Calculations on one impact of a neutral 35 eV Ar atom on uncovered MgO(100) substrate (incident along the normal, aimed at a point 0.1 Å from the middle of the widest gap between the top atoms, on a line that passes 1.40 Å from O at the top and 1.45 Å from Mg at the top, slab at 0 K, depths below the host's highest atom, negative above it) with r2SCAN molecular dynamics (remark: the total energy wasn't well conserved; one trajectory, not a mean) yield a kinetic energy of the slab (at 250.9 fs) of 10.00 eV and a kinetic energy of the slab (at 334.2 fs) of 9.39 eV. With r2SCAN molecular dynamics, we obtain for one impact of a neutral 5 eV F atom on a-SiO$_{2}$ surface model carrying 1.4 free OH per square nanometre (incident along the normal, aimed at a point 0.1 Å from the highest Si atom, on a line that passes 1.28 Å from O at the top and 1.96 Å from H 0.1 Å above the top, slab at 0 K, depths below the host's highest atom, negative above it) (remark: the total energy wasn't well conserved; one trajectory, not a mean; a learned potential made the glass) a kinetic energy of the slab (at 85 fs) of 2.71 eV, a kinetic energy of the slab (at 125.5 fs) of 2.50 eV, a kinetic energy of the slab (at 184.7 fs) of 2.74 eV, a kinetic energy of the slab (at 263.8 fs) of 3.11 eV, a kinetic energy of the slab (at 304.3 fs) of 2.56 eV and a kinetic energy of the slab (at 385.3 fs) of 2.11 eV. With r2SCAN molecular dynamics, we obtain for one impact of a neutral 25 eV Ar atom on initially bare TiN(100), after 5.6 exchanges per nm² of N for O (0° (normal) incidence, 1.02 Å from O at the surface top and 1.35 Å from Ti 0.2 Å below the top, 0 K, depth below the topmost host atom, negative for positions above it) (remark: one trajectory, not a mean) a kinetic energy of the slab (at 1.2 fs) of 0.00 eV, a kinetic energy of the slab (at 7.1 fs) of 0.00 eV, a kinetic energy of the slab (at 13 fs) of 0.00 eV, a kinetic energy of the slab (at 18.9 fs) of 0.05 eV, a kinetic energy of the slab (at 26.3 fs) of 1.77 eV and a kinetic energy of the slab (at 31.9 fs) of 6.20 eV. Calculations on one impact of a neutral 25 eV Ne atom on self-standing graphene sheet (incident along the normal, aimed at a point 0.1 Å from the highest C atom, on a line that passes 0.10 Å from C at the top and 1.36 Å from C at the top, slab at 0 K, depths below the host's highest atom, negative above it) with r2SCAN molecular dynamics (remark: one trajectory, not a mean) yield a kinetic energy of the slab (at 51.8 fs) of 10.86 eV and a kinetic energy of the slab (at 92 fs) of 11.90 eV. Calculations on one impact of a neutral 5 eV F atom on clean (100) surface of silicon with buckled dimers in a p(2×2) arrangement (θ$_{i}$ = 0° from the normal, aim point 0.1 Å off the topmost Si, impact parameter b = 0.10 Å (top Si) and 1.82 Å (Si, 1.4 Å deep), T$_{slab}$ = 0 K, depth = 0 at the topmost host atom, positive downward) with r2SCAN molecular dynamics (remark: the total energy wasn't well conserved; one trajectory, not a mean) yield a kinetic energy of the slab (at 1.2 fs) of 0.00 eV, a kinetic energy of the slab (at 9.1 fs) of 0.01 eV, a kinetic energy of the slab (at 16.4 fs) of 0.07 eV, a kinetic energy of the slab (at 22.9 fs) of 0.09 eV, a kinetic energy of the slab (at 26.1 fs) of 2.61 eV and a kinetic energy of the slab (at 51.6 fs) of 5.32 eV. Calculations on one impact of a neutral 25 eV Ar atom on Ge(100)-(2×1) surface with all dimers doubly occupied by Cl (one per dimer atom) (normal incidence, impact parameter 0.71 Å to Ge (2.6 Å below the top) and 1.29 Å to another Ge (4.0 Å below the top), slab at 0 K, depths below the host's highest atom, negative above it) with r2SCAN molecular dynamics (remark: one trajectory, not a mean) yield a kinetic energy of the slab (at 37.6 fs) of 0.82 eV, a kinetic energy of the slab (at 43.7 fs) of 0.89 eV, a kinetic energy of the slab (at 61.6 fs) of 5.22 eV, a kinetic energy of the slab (at 120.4 fs) of 11.17 eV, a kinetic energy of the slab (at 174.4 fs) of 5.68 eV and a kinetic energy of the slab (at 228.4 fs) of 3.81 eV. Calculations on one impact of a neutral 50 eV Ar atom on clean Cu(111) surface (θ$_{i}$ = 0° from the normal, aim point 0.1 Å off the topmost Cu, impact parameter b = 0.10 Å (top Cu) and 1.36 Å (Cu, 2.1 Å deep), T$_{slab}$ = 0 K, depth = 0 at the topmost host atom, positive downward) with r2SCAN molecular dynamics (remark: one trajectory, not a mean) yield a kinetic energy of the slab (at 501.3 fs) of 5.79 eV. With r2SCAN molecular dynamics, we obtain for one impact of a neutral 25 eV Kr atom on clean Ru(0001) surface (target at 0 K, bombarded at normal incidence, line of incidence 0.77 Å from Ru in the surface plane and 1.30 Å from Ru 2.0 Å beneath it, depth zero at the highest host atom, negative on the vacuum side) (remark: one trajectory, not a mean) a kinetic energy of the slab (at 219.3 fs) of 7.35 eV and a kinetic energy of the slab (at 556.2 fs) of 5.87 eV. Calculations on one impact of a neutral 15 eV Ar atom on F/W(110) with 14.2 F per nm² added to the bare surface (incidence angle 0° from the normal, closest approach of the incident line 1.68 Å to F 1.6 Å up and 1.37 Å to F 1.3 Å up from the top, substrate temperature 0 K, depths taken below the uppermost host atom, with negative values above it) with r2SCAN molecular dynamics (remark: one trajectory, not a mean) yield a kinetic energy of the slab (at 296.2 fs) of 4.18 eV. Calculations on one impact of a neutral 25 eV Kr atom on clean Mo(110) surface (θ$_{i}$ = 0° from the normal, aim point 0.1 Å off the topmost Mo, impact parameter b = 0.10 Å (top Mo) and 1.47 Å (Mo, 2.1 Å deep), T$_{slab}$ = 0 K, depth = 0 at the topmost host atom, positive downward) with r2SCAN molecular dynamics (remark: one trajectory, not a mean) yield a kinetic energy of the slab (at 79.9 fs) of 13.24 eV, a kinetic energy of the slab (at 119.8 fs) of 6.88 eV, a kinetic energy of the slab (at 155 fs) of 4.46 eV, a kinetic energy of the slab (at 191 fs) of 6.49 eV, a kinetic energy of the slab (at 231.3 fs) of 11.16 eV and a kinetic energy of the slab (at 690 fs) of 4.28 eV.